Computed values

Q: What does r2SCAN give for La2Ru4GeSb3 in P-4m2 (lattice fixed to that of La2Ni4GeSb3)?
A: The computed energy gap is 0.00 eV.